Q: What does hybrid DFT (HSE06) give for K2Au4AsPSe8 (space group P222)?
A: The 50th-percentile optical transition energy is 5.301 eV.